Relaxed structures from a DFT study of Al substituting for Ni at the coincidence interface of NiAl(110) with N-terminated wurtzite AlN(000-1)

They can include metastable forms and reference structures, such as a clean host or a free molecule. Learned potentials proposed many of the starting structures, and made any amorphous part.

A periodic cell (Al99N44Ni53), relaxed in r2SCAN with the first 38 atoms held:
196
Lattice="0 8.0993 0 -11.4542 0 0 0.2327 -0.3445 24.4566" pbc="T T T"
N -10.831 3.317 20.547
N -6.683 7.758 20.545
N -9.78 0.406 20.621
N -1.451 1.138 20.65
N -4.585 1.871 20.622
N -7.696 2.583 20.568
N -2.509 4.079 20.589
N -5.62 4.825 20.615
N -8.712 5.543 20.612
N -0.382 6.274 20.596
N -3.549 7.023 20.559
Al -2.155 5.847 21.09
Al -3.206 0.655 21.216
Al -6.334 1.389 21.159
Al -9.443 2.183 21.192
Al -1.115 2.923 21.241
Al -10.458 5.036 21.162
Al -5.301 6.611 21.161
Al -0.059 -0.08 21.291
Al -4.247 3.633 21.283
Al -7.349 4.309 21.256
Al -8.4 7.311 21.261
Ni -6.362 7.704 23.45
Ni -9.267 3.592 23.529
Ni -3.523 7.71 23.565
Al -10.706 1.596 23.739
Al -7.821 1.606 23.709
Al -4.938 1.633 23.685
Al -2.098 1.623 23.724
Ni -6.432 3.643 23.675
Ni -0.684 3.629 23.657
Ni -3.584 3.658 23.727
Al -7.819 5.661 23.746
Ni -9.199 7.661 23.707
Ni -0.631 7.693 23.741
Al -10.674 5.668 23.791
Al -4.978 5.652 23.759
Al -2.094 5.662 23.805
Al -10.905 3.975 1.222
Al -8.071 3.976 1.225
Al -8.015 8.033 1.222
Al -5.205 8.046 1.182
Al -2.357 8.041 1.235
Ni -9.472 1.931 1.268
Ni -6.615 1.98 1.264
Ni -3.779 1.983 1.296
Ni -0.909 1.952 1.298
Al -5.208 3.99 1.262
Al -2.331 3.99 1.253
Ni -9.455 6.007 1.324
Ni -6.63 5.996 1.33
Ni -3.792 6.019 1.295
Ni -0.886 6.013 1.3
Al -10.904 8.03 1.268
Al -10.927 1.965 3.276
Al -8.047 1.965 3.272
Al -5.182 1.967 3.281
Al -2.338 1.967 3.29
Ni -9.489 3.988 3.261
Ni -6.618 3.995 3.299
Ni -3.758 3.993 3.305
Ni -0.902 3.985 3.269
Al -10.922 6.012 3.31
Al -8.049 6.017 3.325
Al -5.185 6.02 3.316
Al -2.335 6.017 3.301
Ni -9.475 8.039 3.285
Ni -6.604 8.045 3.254
Ni -3.77 8.045 3.259
Ni -0.914 8.038 3.284
Ni -9.507 1.969 5.246
Al -10.932 -0.052 5.295
Al -8.033 -0.059 5.29
Al -5.171 -0.058 5.315
Al -2.343 -0.051 5.325
Ni -6.586 1.973 5.251
Ni -3.743 1.978 5.315
Ni -0.925 1.973 5.295
Al -10.937 4.003 5.309
Al -8.063 4 5.291
Al -5.173 3.996 5.326
Al -2.325 4.001 5.336
Ni -9.504 6.03 5.339
Ni -6.595 6 5.34
Ni -3.743 6.015 5.336
Ni -0.92 6.039 5.328
Al -8.039 1.979 7.191
Ni -9.496 -0.053 7.29
Ni -6.59 -0.067 7.326
Ni -0.894 -0.032 7.333
Al -10.945 1.976 7.279
Al -5.182 1.979 7.324
Ni -9.485 4.009 7.318
Ni -6.626 4.013 7.315
Al -8.057 6.033 7.326
Ni -3.734 -0.035 7.392
Al -2.33 1.973 7.4
Ni -3.761 3.999 7.389
Ni -0.925 3.997 7.378
Al -10.931 6.018 7.356
Al -5.171 6.035 7.378
Al -2.316 6.023 7.402
Ni -9.431 1.972 9.128
Ni -6.719 2.055 9.207
Al -10.814 -0.075 9.344
Al -8.043 0.061 9.271
Al -10.88 3.931 9.318
Al -2.229 -0.071 9.384
Al -5.237 -0.019 9.38
Ni -0.789 1.879 9.444
Al -2.372 3.95 9.412
Al -8.114 4.001 9.368
Al -5.283 4.052 9.361
Ni -9.453 6.044 9.412
Ni -6.698 6.117 9.397
Ni -3.871 1.973 9.461
Ni -0.809 5.952 9.49
Ni -3.737 6.051 9.48
Ni -3.654 -0.02 11.22
Ni -0.864 3.725 11.231
Ni -0.625 -0.094 11.294
Al -5.723 1.949 11.296
Al -10.378 2.008 11.255
Ni -3.98 3.849 11.312
Ni -6.784 4.345 11.281
Al -8.075 6.452 11.312
Al -10.774 5.633 11.365
Al -2.255 5.922 11.422
Al -5.187 6.144 11.362
Al -2.379 1.94 11.498
N -9.554 2.133 12.995
N -8.359 7.239 13.039
N -3.158 0.76 13.121
N -6.263 1.45 13.063
N -1.19 2.892 13.143
N -0.092 -0.055 13.206
N -7.377 4.371 13.181
N -10.515 5.181 13.199
N -5.275 6.571 13.213
N -4.228 3.652 13.277
N -2.171 5.877 13.309
Al -9.781 0.355 13.634
Al -7.746 2.605 13.572
Al -10.874 3.38 13.679
Al -6.641 7.789 13.662
Al -1.402 1.122 13.806
Al -4.551 1.907 13.786
Al -2.513 4.111 13.785
Al -5.633 4.794 13.771
Al -8.738 5.524 13.779
Al -0.439 6.337 13.831
Al -3.537 7.087 13.755
N -7.719 2.584 15.534
N -9.77 0.375 15.561
N -10.828 3.338 15.592
N -8.742 5.541 15.648
N -6.672 7.768 15.579
N -1.449 1.133 15.673
N -4.576 1.861 15.66
N -2.488 4.079 15.686
N -5.625 4.808 15.664
N -0.409 6.288 15.705
N -3.543 7.05 15.659
Al -0.052 -0.048 16.233
Al -6.341 1.419 16.182
Al -9.444 2.134 16.16
Al -1.113 2.897 16.232
Al -4.244 3.63 16.231
Al -7.369 4.332 16.193
Al -10.483 5.088 16.227
Al -2.167 5.845 16.239
Al -5.299 6.577 16.197
Al -8.405 7.307 16.197
Al -3.198 0.693 16.258
N -0.07 -0.022 18.129
N -3.2 0.72 18.144
N -6.332 1.442 18.086
N -9.449 2.162 18.069
N -1.12 2.91 18.119
N -4.254 3.65 18.125
N -7.371 4.37 18.099
N -10.479 5.111 18.12
N -2.163 5.865 18.138
N -5.301 6.597 18.098
N -8.421 7.328 18.093
Al -9.782 0.419 18.715
Al -1.449 1.161 18.738
Al -4.591 1.9 18.709
Al -7.711 2.619 18.671
Al -10.826 3.347 18.669
Al -2.507 4.093 18.695
Al -5.631 4.835 18.702
Al -8.729 5.568 18.701
Al -0.399 6.311 18.691
Al -3.555 7.053 18.671
Al -6.679 7.783 18.659

A periodic cell (Al99N44Ni53), relaxed in r2SCAN with the first 38 atoms held:
196
Lattice="0 8.0993 0 -11.4542 0 0 0.2327 -0.3445 24.4566" pbc="T T T"
N -10.831 3.317 20.547
N -6.683 7.758 20.545
N -9.78 0.406 20.621
N -1.451 1.138 20.65
N -4.585 1.871 20.622
N -7.696 2.583 20.568
N -2.509 4.079 20.589
N -5.62 4.825 20.615
N -8.712 5.543 20.612
N -0.382 6.274 20.596
N -3.549 7.023 20.559
Al -2.155 5.847 21.09
Al -3.206 0.655 21.216
Al -6.334 1.389 21.159
Al -9.443 2.183 21.192
Al -1.115 2.923 21.241
Al -10.458 5.036 21.162
Al -5.301 6.611 21.161
Al -0.059 -0.08 21.291
Al -4.247 3.633 21.283
Al -7.349 4.309 21.256
Al -8.4 7.311 21.261
Ni -6.362 7.704 23.45
Ni -9.267 3.592 23.529
Ni -3.523 7.71 23.565
Al -10.706 1.596 23.739
Al -7.821 1.606 23.709
Al -4.938 1.633 23.685
Al -2.098 1.623 23.724
Ni -6.432 3.643 23.675
Ni -0.684 3.629 23.657
Ni -3.584 3.658 23.727
Al -7.819 5.661 23.746
Ni -9.199 7.661 23.707
Ni -0.631 7.693 23.741
Al -10.674 5.668 23.791
Al -4.978 5.652 23.759
Al -2.094 5.662 23.805
Al -10.935 3.98 1.227
Al -8.1 3.981 1.23
Al -8.05 8.04 1.23
Al -2.388 8.047 1.232
Al -5.242 8.05 1.18
Ni -9.497 1.939 1.273
Ni -6.65 1.986 1.274
Ni -3.817 1.986 1.299
Ni -0.938 1.957 1.296
Al -5.24 3.995 1.272
Al -2.365 3.995 1.258
Ni -9.484 6.015 1.323
Ni -6.662 6.001 1.33
Ni -3.82 6.023 1.3
Ni -0.914 6.021 1.302
Al -10.93 8.038 1.273
Ni -3.834 -0.043 3.248
Ni -0.975 -0.043 3.278
Al -10.975 1.979 3.283
Al -8.102 1.978 3.29
Al -5.255 1.981 3.293
Al -2.401 1.981 3.29
Ni -9.542 4.003 3.266
Ni -6.678 4.013 3.328
Ni -3.821 4 3.329
Ni -0.962 3.998 3.268
Al -10.982 6.024 3.31
Al -8.107 6.029 3.327
Al -5.241 6.03 3.318
Al -2.391 6.027 3.309
Ni -9.53 8.051 3.302
Ni -6.663 8.052 3.256
Al -11.018 -0.037 5.295
Al -8.113 -0.04 5.306
Al -5.264 -0.038 5.314
Al -2.44 -0.037 5.312
Ni -9.577 1.97 5.281
Ni -6.678 1.999 5.303
Ni -3.852 2.003 5.307
Ni -1.008 1.976 5.281
Al -11.028 4.012 5.302
Al -8.151 4.013 5.313
Ni -9.596 6.042 5.331
Ni -6.679 6.014 5.331
Ni -3.833 6.029 5.342
Ni -0.997 6.058 5.345
Al -5.261 4.014 5.37
Al -2.403 4.018 5.359
Ni -9.618 -0.021 7.29
Ni -6.69 -0.05 7.326
Ni -1.009 -0.032 7.313
Al -11.068 2.027 7.288
Al -8.165 2.007 7.278
Al -2.477 1.999 7.328
Ni -9.614 4.01 7.284
Al -8.17 6.076 7.312
Ni -3.881 -0.004 7.37
Al -5.333 2.017 7.381
Ni -6.774 4.047 7.377
Ni -1.013 4.011 7.404
Al -11.022 6.001 7.384
Al -5.273 6.048 7.382
Al -2.417 6.039 7.398
Ni -3.849 4.029 7.456
Ni -9.676 2.023 9.234
Al -2.396 -0.069 9.342
Al -10.989 0.027 9.322
Al -8.18 0.121 9.262
Ni -1.082 1.903 9.277
Al -8.385 4.186 9.339
Al -5.361 0.007 9.388
Ni -3.938 2.002 9.425
Ni -6.985 2.186 9.434
Ni -11.015 3.99 9.419
Al -5.392 4.056 9.384
Ni -6.799 6.129 9.381
Ni -9.574 6.243 9.381
Al -2.317 3.997 9.506
Ni -3.822 6.01 9.471
Ni -0.885 6.081 9.468
Ni -3.792 -0.046 11.213
Al -0.04 2.489 11.207
Al -10.756 5.403 11.226
Ni -0.788 0.065 11.252
Al -5.69 1.962 11.348
Al -8.662 2.408 11.254
Ni -4.045 3.861 11.309
Ni -6.954 4.225 11.273
Al -5.28 6.088 11.339
Al -8.13 6.51 11.274
Al -2.584 1.919 11.436
Al -2.311 6.029 11.353
N -9.289 2.167 13.046
N -0.958 2.858 13.012
N -8.289 7.25 13.029
N 0.001 -0.044 13.133
N -3.094 0.774 13.108
N -6.167 1.453 13.147
N -10.438 5.151 13.102
N -2.077 5.866 13.215
N -5.21 6.574 13.192
N -4.115 3.645 13.293
N -7.271 4.378 13.265
Al -9.694 0.376 13.583
Al -1.307 1.119 13.738
Al -10.697 3.378 13.703
Al -2.371 4.093 13.702
Al -0.341 6.345 13.749
Al -3.461 7.078 13.719
Al -6.569 7.783 13.676
Al -4.462 1.908 13.82
Al -7.553 2.631 13.761
Al -5.523 4.802 13.772
Al -8.659 5.532 13.755
N -9.704 0.391 15.532
N -1.377 1.137 15.621
N -7.623 2.59 15.643
N -10.74 3.336 15.587
N -2.386 4.068 15.621
N -8.687 5.547 15.632
N -0.334 6.287 15.641
N -3.464 7.042 15.624
N -6.606 7.765 15.592
N -4.496 1.857 15.684
N -5.54 4.811 15.669
Al 0.012 -0.049 16.196
Al -3.116 0.684 16.244
Al -6.253 1.406 16.224
Al -9.373 2.128 16.186
Al -1.039 2.886 16.215
Al -4.154 3.633 16.218
Al -7.294 4.362 16.214
Al -10.423 5.097 16.221
Al -2.087 5.835 16.203
Al -5.224 6.578 16.195
Al -8.352 7.314 16.188
N -0.034 -0.026 18.103
N -3.151 0.712 18.132
N -6.284 1.437 18.11
N -9.415 2.161 18.08
N -1.081 2.905 18.102
N -4.204 3.651 18.114
N -7.331 4.384 18.11
N -10.446 5.113 18.111
N -2.12 5.858 18.109
N -5.256 6.599 18.094
N -8.387 7.332 18.086
Al -9.754 0.417 18.717
Al -1.411 1.157 18.736
Al -4.544 1.899 18.711
Al -7.673 2.623 18.674
Al -10.794 3.349 18.672
Al -2.467 4.092 18.695
Al -5.587 4.837 18.703
Al -8.699 5.574 18.706
Al -0.368 6.313 18.688
Al -3.514 7.05 18.669
Al -6.645 7.779 18.664

A periodic cell (Al99N44Ni53), relaxed in r2SCAN with the first 38 atoms held:
196
Lattice="0 8.0993 0 -11.4542 0 0 0.2327 -0.3445 24.4566" pbc="T T T"
N -10.831 3.317 20.547
N -6.683 7.758 20.545
N -9.78 0.406 20.621
N -1.451 1.138 20.65
N -4.585 1.871 20.622
N -7.696 2.583 20.568
N -2.509 4.079 20.589
N -5.62 4.825 20.615
N -8.712 5.543 20.612
N -0.382 6.274 20.596
N -3.549 7.023 20.559
Al -2.155 5.847 21.09
Al -3.206 0.655 21.216
Al -6.334 1.389 21.159
Al -9.443 2.183 21.192
Al -1.115 2.923 21.241
Al -10.458 5.036 21.162
Al -5.301 6.611 21.161
Al -0.059 -0.08 21.291
Al -4.247 3.633 21.283
Al -7.349 4.309 21.256
Al -8.4 7.311 21.261
Ni -6.362 7.704 23.45
Ni -9.267 3.592 23.529
Ni -3.523 7.71 23.565
Al -10.706 1.596 23.739
Al -7.821 1.606 23.709
Al -4.938 1.633 23.685
Al -2.098 1.623 23.724
Ni -6.432 3.643 23.675
Ni -0.684 3.629 23.657
Ni -3.584 3.658 23.727
Al -7.819 5.661 23.746
Ni -9.199 7.661 23.707
Ni -0.631 7.693 23.741
Al -10.674 5.668 23.791
Al -4.978 5.652 23.759
Al -2.094 5.662 23.805
Al -10.91 3.973 1.219
Al -8.075 3.973 1.224
Al -8.025 8.029 1.22
Al -5.207 8.043 1.173
Al -2.355 8.037 1.233
Ni -9.479 1.929 1.263
Ni -6.622 1.977 1.263
Ni -3.776 1.979 1.292
Ni -0.912 1.951 1.291
Al -5.211 3.986 1.263
Al -2.335 3.987 1.252
Ni -9.461 6.004 1.321
Ni -6.634 5.992 1.331
Ni -3.792 6.015 1.297
Ni -0.89 6.01 1.295
Al -10.909 8.027 1.27
Ni -6.609 8.036 3.232
Ni -3.772 8.032 3.242
Al -10.94 1.954 3.277
Al -8.063 1.956 3.269
Al -5.183 1.959 3.268
Al -2.338 1.956 3.293
Ni -9.501 3.979 3.251
Ni -6.625 3.986 3.305
Ni -3.761 3.982 3.312
Ni -0.91 3.976 3.256
Al -10.933 6.003 3.31
Al -8.062 6.006 3.322
Al -5.19 6.007 3.313
Al -2.334 6.006 3.306
Ni -9.49 8.029 3.29
Ni -0.923 8.027 3.295
Ni -6.587 1.966 5.223
Al -10.952 -0.066 5.3
Al -5.19 -0.074 5.281
Al -2.351 -0.068 5.322
Ni -9.531 1.946 5.257
Ni -0.934 1.948 5.326
Ni -3.756 1.965 5.304
Al -10.944 3.984 5.285
Al -8.082 3.986 5.284
Al -5.178 3.984 5.342
Al -2.341 3.986 5.329
Ni -9.531 6.018 5.346
Ni -6.607 5.973 5.331
Ni -3.752 5.999 5.334
Al -8.028 8.022 5.261
Ni -0.918 6.023 5.361
Ni -9.477 -0.064 7.218
Al -8.028 1.958 7.153
Ni -3.803 -0.042 7.313
Al -5.215 1.975 7.303
Ni -9.501 3.97 7.276
Ni -6.667 4.007 7.325
Ni -0.934 3.985 7.281
Al -8.082 6.009 7.319
Ni -6.595 7.995 7.296
Ni -0.897 -0.057 7.352
Al -10.993 2.01 7.352
Al -2.343 1.96 7.402
Ni -3.748 3.988 7.443
Al -10.945 5.938 7.439
Al -5.183 6.005 7.373
Al -2.317 6.002 7.413
Ni -9.388 1.938 9.064
Al -10.727 -0.05 9.218
Al -8.032 0.042 9.236
Ni -6.757 2.065 9.2
Al -2.37 -0.065 9.25
Ni -10.925 3.894 9.348
Al -5.255 -0.051 9.37
Ni -3.967 1.974 9.418
Al -2.227 3.904 9.396
Al -8.257 4 9.392
Al -5.334 4.046 9.362
Ni -9.459 6.084 9.429
Ni -6.733 6.093 9.384
Ni -3.732 5.966 9.469
Ni -0.749 1.698 9.668
Ni -0.747 6.128 9.668
Ni -3.592 -0.154 11.187
Al -10.167 2.348 11.171
Al -0.692 -0.131 11.334
Al -5.768 1.969 11.281
Ni -4.012 3.864 11.304
Ni -6.849 4.355 11.277
Al -10.683 5.21 11.298
Al -5.219 6.126 11.348
Al -8.093 6.491 11.305
Al -2.655 1.934 11.437
Ni -0.927 3.48 11.359
Al -2.324 5.708 11.43
N -9.516 2.161 12.986
N -8.358 7.258 13.035
N -0.123 -0.052 13.128
N -3.151 0.768 13.095
N -6.252 1.456 13.06
N -7.358 4.377 13.2
N -10.478 5.171 13.193
N -5.269 6.577 13.206
N -1.146 2.928 13.28
N -4.211 3.66 13.294
N -2.151 5.875 13.306
Al -9.775 0.382 13.592
Al -7.72 2.614 13.594
Al -10.844 3.381 13.723
Al -3.528 7.085 13.741
Al -6.632 7.797 13.659
Al -1.418 1.171 13.821
Al -4.553 1.916 13.787
Al -2.497 4.112 13.823
Al -5.618 4.801 13.773
Al -8.716 5.536 13.778
Al -0.411 6.311 13.812
N -9.776 0.385 15.527
N -7.705 2.586 15.547
N -10.8 3.344 15.626
N -8.731 5.551 15.647
N -3.533 7.057 15.647
N -6.665 7.775 15.575
N -1.44 1.128 15.678
N -4.564 1.864 15.66
N -2.484 4.09 15.715
N -5.615 4.814 15.667
N -0.392 6.294 15.685
Al -0.043 -0.047 16.235
Al -6.329 1.421 16.188
Al -9.43 2.134 16.17
Al -1.1 2.901 16.233
Al -4.239 3.635 16.241
Al -7.36 4.34 16.196
Al -10.467 5.096 16.236
Al -2.156 5.855 16.24
Al -5.29 6.583 16.195
Al -8.402 7.318 16.186
Al -3.192 0.694 16.262
N -0.062 -0.021 18.127
N -3.195 0.722 18.144
N -6.325 1.444 18.088
N -9.441 2.159 18.074
N -1.115 2.91 18.12
N -4.252 3.652 18.131
N -7.367 4.374 18.1
N -10.474 5.117 18.124
N -2.155 5.873 18.137
N -5.295 6.601 18.096
N -8.418 7.334 18.085
Al -9.777 0.42 18.72
Al -1.444 1.163 18.74
Al -4.586 1.902 18.714
Al -7.705 2.621 18.674
Al -10.82 3.349 18.669
Al -2.502 4.096 18.693
Al -5.627 4.839 18.704
Al -8.724 5.574 18.702
Al -0.393 6.315 18.697
Al -3.551 7.056 18.674
Al -6.675 7.785 18.659

A periodic cell (Al99N44Ni53), relaxed in r2SCAN with the first 38 atoms held:
196
Lattice="0 8.0993 0 -11.4542 0 0 0.2327 -0.3445 24.4566" pbc="T T T"
N -10.831 3.317 20.547
N -6.683 7.758 20.545
N -9.78 0.406 20.621
N -1.451 1.138 20.65
N -4.585 1.871 20.622
N -7.696 2.583 20.568
N -2.509 4.079 20.589
N -5.62 4.825 20.615
N -8.712 5.543 20.612
N -0.382 6.274 20.596
N -3.549 7.023 20.559
Al -2.155 5.847 21.09
Al -3.206 0.655 21.216
Al -6.334 1.389 21.159
Al -9.443 2.183 21.192
Al -1.115 2.923 21.241
Al -10.458 5.036 21.162
Al -5.301 6.611 21.161
Al -0.059 -0.08 21.291
Al -4.247 3.633 21.283
Al -7.349 4.309 21.256
Al -8.4 7.311 21.261
Ni -6.362 7.704 23.45
Ni -9.267 3.592 23.529
Ni -3.523 7.71 23.565
Al -10.706 1.596 23.739
Al -7.821 1.606 23.709
Al -4.938 1.633 23.685
Al -2.098 1.623 23.724
Ni -6.432 3.643 23.675
Ni -0.684 3.629 23.657
Ni -3.584 3.658 23.727
Al -7.819 5.661 23.746
Ni -9.199 7.661 23.707
Ni -0.631 7.693 23.741
Al -10.674 5.668 23.791
Al -4.978 5.652 23.759
Al -2.094 5.662 23.805
Al -10.904 3.977 1.218
Al -8.067 3.977 1.226
Al -2.336 3.99 1.249
Al -8.017 8.033 1.22
Al -5.208 8.046 1.177
Al -2.356 8.041 1.228
Ni -9.468 1.933 1.262
Ni -6.617 1.979 1.262
Ni -3.783 1.983 1.294
Ni -0.91 1.954 1.292
Al -5.211 3.99 1.267
Ni -9.452 6.01 1.321
Ni -6.63 5.995 1.327
Ni -3.795 6.02 1.294
Ni -0.887 6.013 1.298
Al -10.902 8.031 1.265
Ni -9.487 3.988 3.249
Ni -6.606 8.041 3.24
Ni -3.77 8.041 3.244
Al -10.924 1.965 3.268
Al -8.045 1.966 3.272
Al -5.184 1.968 3.28
Al -2.345 1.966 3.283
Ni -6.616 3.994 3.322
Ni -3.761 3.993 3.311
Ni -0.908 3.983 3.254
Al -10.922 6.014 3.304
Al -8.051 6.015 3.326
Al -5.189 6.017 3.318
Al -2.331 6.017 3.3
Ni -9.475 8.044 3.289
Ni -0.915 8.042 3.271
Al -10.933 -0.053 5.287
Al -8.04 -0.06 5.279
Al -5.162 -0.059 5.283
Al -2.347 -0.054 5.31
Ni -9.504 1.962 5.25
Ni -6.582 1.975 5.26
Ni -3.75 1.986 5.319
Ni -0.931 1.959 5.274
Al -10.956 3.998 5.27
Al -8.066 4.001 5.292
Al -5.183 3.999 5.346
Al -2.301 4.001 5.328
Ni -9.517 6.029 5.345
Ni -3.735 6.007 5.331
Ni -0.903 6.044 5.338
Ni -6.605 5.996 5.351
Ni -6.572 -0.056 7.234
Al -8.018 1.989 7.208
Ni -9.546 3.965 7.207
Ni -9.509 -0.052 7.279
Ni -0.89 -0.04 7.307
Al -10.971 1.992 7.27
Ni -3.7 4.003 7.338
Ni -3.76 -0.024 7.364
Al -5.215 1.999 7.353
Al -2.329 1.973 7.375
Ni -6.676 4.05 7.373
Ni -0.894 3.996 7.401
Al -10.912 5.982 7.407
Al -5.181 6.037 7.375
Al -2.304 6.031 7.392
Al -8.067 6.053 7.35
Ni -9.48 1.946 9.068
Al -7.995 0.121 9.178
Al -5.15 4.064 9.235
Al -5.248 -0.067 9.315
Al -2.22 -0.052 9.341
Al -10.848 -0.023 9.35
Al -8.378 4.05 9.263
Ni -0.815 1.932 9.396
Ni -3.837 1.96 9.425
Ni -6.787 2.253 9.383
Ni -10.826 3.953 9.391
Al -2.337 3.965 9.417
Ni -9.473 6.186 9.441
Ni -0.808 5.983 9.482
Ni -3.692 6.053 9.463
Ni -6.786 5.987 9.587
Ni -3.654 -0.012 11.177
Al -10.343 2.192 11.192
Ni -0.693 -0.008 11.284
Al -5.617 1.64 11.292
Ni -0.898 3.63 11.267
Ni -4.14 3.822 11.328
Al -6.785 4.139 11.294
Al -10.732 5.407 11.284
Al -8.21 6.804 11.284
Al -2.228 5.944 11.406
Al -5.136 6.243 11.363
Al -2.438 1.931 11.487
N -9.539 2.161 12.981
N -3.176 0.763 13.133
N -6.257 1.43 13.094
N -7.344 4.335 13.105
N -8.365 7.275 13.08
N -0.105 -0.041 13.191
N -1.194 2.909 13.177
N -10.494 5.17 13.168
N -5.291 6.557 13.234
N -4.23 3.653 13.304
N -2.169 5.879 13.29
Al -9.812 0.391 13.629
Al -7.745 2.57 13.611
Al -10.878 3.382 13.686
Al -8.731 5.525 13.738
Al -3.537 7.09 13.749
Al -6.634 7.783 13.704
Al -1.411 1.13 13.799
Al -4.552 1.912 13.809
Al -2.511 4.12 13.791
Al -5.605 4.798 13.803
Al -0.424 6.342 13.79
N -7.716 2.589 15.543
N -9.772 0.385 15.557
N -10.824 3.34 15.595
N -8.729 5.536 15.613
N -6.67 7.768 15.603
N -1.452 1.135 15.671
N -4.576 1.863 15.679
N -2.491 4.086 15.691
N -5.633 4.807 15.677
N -0.4 6.287 15.677
N -3.542 7.048 15.657
Al -0.056 -0.049 16.222
Al -6.337 1.42 16.199
Al -9.448 2.137 16.17
Al -1.115 2.898 16.23
Al -4.24 3.631 16.243
Al -7.372 4.337 16.211
Al -10.479 5.091 16.214
Al -2.157 5.848 16.233
Al -5.293 6.578 16.211
Al -8.411 7.306 16.191
Al -3.195 0.691 16.261
N -0.07 -0.023 18.121
N -3.199 0.719 18.145
N -6.333 1.444 18.094
N -9.448 2.163 18.072
N -1.12 2.91 18.117
N -4.254 3.652 18.131
N -7.374 4.372 18.105
N -10.475 5.114 18.109
N -2.158 5.867 18.133
N -5.299 6.597 18.104
N -8.424 7.326 18.087
Al -9.784 0.418 18.715
Al -1.448 1.161 18.738
Al -4.589 1.9 18.714
Al -7.712 2.619 18.679
Al -10.826 3.35 18.669
Al -2.504 4.096 18.696
Al -5.629 4.836 18.709
Al -8.732 5.57 18.706
Al -0.396 6.313 18.691
Al -3.551 7.054 18.674
Al -6.681 7.782 18.661
